| crystal | case | method | remark | stable charge with the Fermi level at the VBM of amorphous ZrO2 [e] | stable charge with the Fermi level at the CBM of amorphous ZrO2 [e] |
|---|---|---|---|---|---|
| H interstitial near the amorphous ZrO$_{2}$/amorphous Al$_{2}$O$_{3}$ interface | site in a-ZrO$_{2}$ at 1.6 Å from interface no. 2, bound to 1 O in the +1 state and to 2 Zr in the -1 state | HISS | one site in one model; shallow levels aren't counted; its depth differs with its charge | 1 | -1 |